Simulation summary

compound	space group	method	lowest zone-center optical phonon frequency (negative if imaginary) [cm^-1]
NbRuZn	P6₃/mmc	DFT-PBEsol	-161.2
BaLiSn	P6₃/mmc	MACE-MPA-0 (machine-learned potential)	-65.09